TaNbVWTe8 [Cm] / r2SCAN+rVV10 / formation energy -0.35 eV/atom
Au12Cu3Zn [P4/mmm], Vac_{Cu}^0 (site 2 of 2), relative to the pure elements, supercell of 32 atoms / optPBE-vdW (remark: doubtful: it includes the strain energy of another functional's geometry) / formation energy 0.19 eV
Sc3CoAg2 [Cmmm], Vac_{Ag}^0 (next to 6 Ag and 8 Sc), relative to the pure elements, supercell of 36 atoms / DFT (LDA) (remark: doubtful: it includes the strain energy of another functional's geometry) / formation energy 1.77 eV
RbNaO [P4/nmm], Vac_{Rb}^0, 24-atom simulation cell / DFT-r2SCAN / mean outward shift of the defect site's first shell of neighbours -0.061 Å / largest shift of a host atom 0.222 Å
LiCdPSe4 [I-4] / MACE-MPA-0 (machine-learned potential) / formation energy -0.49 eV/atom
Hf2ZrTi3N6 [P3m1], vanadium incorporated on the hafnium sublattice (site 2 of 2), on 1 of 8 sublattice sites / DFT-HSE06 (remark: doubtful: it includes the strain energy of another functional's geometry) / substitution energy 1.40 eV
NiB [Pnma], (010) surface plane, 8.9 Å thin film / DFT-PBEsol / computed band gap 0.00 eV; vs lab value: bulk NiB (Cmcm): band gap 0 eV (metallic, no gap)
PtGeTe [P2_13], (001) surface plane, 9.4 Å thin film / DFT-PBEsol / electron affinity 4.75 eV
La5Sb3Br [P6_3/mcm], Vac_{La}^0 (8-fold site), relative to the pure elements, supercell of 36 atoms / DFT-PBEsol / formation energy 1.79 eV
Sr2Pd2Ga, slab model of the (100) surface, ≈10-Å-thick layer with the outermost Sr substituted by Ca, indices in the ordered crystal's lattice basis / DFT-PBEsol / mean distance to the nearest neighbour 2.697 Å / height between the outermost atoms 7.880 Å / distance from a replaced site to the nearest atom of the rest of the film 3.000 Å
BaNi2SnSb [P4/nmm], neutral Sb vacancy, 30-atom cell / GAM / density of states within about 0.4 eV of the Fermi level 0.618 states/eV per atom
Au5CuBi4 [I4], (110) surface plane, 6.1 Å thin film / DFT-HSE06 (remark: doubtful: it includes the strain energy of another functional's geometry) / surface energy 0.40 J/m2